{"compound": "MgMnF₅", "space_group": "C2/c", "method": "HSE06, on the structure from r2SCAN+U, of the electrons alone, at long wavelengths", "refractive index": 1.500, "birefringence": 0.081}
{"compound": "chalcopyrite BeSiP₂", "method": "r2SCAN, of the electrons alone, at long wavelengths", "refractive index": 2.946, "birefringence": 0.018}